Calculated properties

Compound & Case & Theory & Remark & Thermodynamic threshold energy at 0 K [eV] \\
\hline
gas-phase dissociative electron attachment e⁻ + BF3(NCMe) → BF2(NCMe) + F⁻ & NCMe: acetonitrile & PBE0-D3(BJ)//ωB97X-D3(BJ) & not checked against measurements & 2.36 \\